formula, symmetry, case, method, computed energy band gap [eV]
Co5Si, P4/mmm, "(110) surface, 5.4 Å film", HISS, 0.0